Calculated properties

r2SCAN meta-GGA gives a free-standing (111) slab, 3.11 nm thick, of Ir (space group Fm-3m, cubic) (14 atomic layers, with 7.8 N atoms/nm² adsorbed in an ordered layer on the top face, 300 K, current along [10-1], by projection on atomic spheres) (remark: the adsorbed layer is unstable against desorbing as molecules) a fraction of the ballistic conductance carried by layer 12 from the top of 6.5 %, a fraction of the ballistic conductance carried by layer 13 from the top of 7.8 % and a fraction of the ballistic conductance carried by layer 14 from the top of 9.3 %.